DFT results

Task: estimate the PBEsol on rescaled r2SCAN geometries result for interstitial N paired with Cl substituting for Mo in Mo [#229] (108-site supercell) (remark: not checked against measurements; the interaction reaches far, so further shells and periodic images may matter).
Answer: binding energy of the lowest-energy configuration found (positive = attractive) 1.208 eV

Q: What does DFT-r2SCAN give for the Co_Cu–S_Cu defect pair in Cu [#225] (108-site supercell, 4.39 Å apart, on lattice sites 4.37 Å apart, sharing 2 host neighbours) (remark: this method missed its lab check on indium's pairs in Cu and Ag; a lower filling of the d orbitals may be missing)?
A: The binding energy of the complex (positive if association is favoured) is 0.012 eV.

Task: estimate the RPBE on rescaled r2SCAN geometries result for interstitial O paired with Al substituting for Ru in Ru [#194] (96-site supercell) (remark: not checked against measurements).
Answer: binding energy of the lowest-energy configuration found (positive = attractive) 1.135 eV

Q: What does DFT-r2SCAN give for interstitial C paired with Cu substituting for Rh in Rh [#225] (108-site supercell, 4.27 Å apart, sharing 1 host neighbour, C beside 6 Rh) (remark: not checked against measurements)?
A: The binding energy of the complex (positive if association is favoured) is 0.037 eV.

Task: estimate the PBEsol on rescaled r2SCAN geometries result for the Cu-Ti pair (Cu on Al's site and Ti on Al's site) in Al [Fm-3m] (108-site supercell, 4.85 Å apart, on lattice sites 4.88 Å apart, sharing 2 host neighbours) (remark: the same calculation in r2SCAN missed its lab check on indium's pairs in Cu and Ag; may not be converged with the k-mesh).
Answer: binding energy of the complex (positive if association is favoured) 0.034 eV

Task: estimate the PBEsol on rescaled r2SCAN geometries result for the Mn-Mn pair (Mn on Al's site) in RuAl [Pm-3m] (CsCl type structure, 108-site supercell, 4.23 Å apart, on lattice sites 4.22 Å apart, sharing 2 host neighbours, antiparallel moments) (remark: not checked against measurements; the lone Mn would take another site where the host is poor in Ru).
Answer: binding energy of the complex (positive if association is favoured) 0.006 eV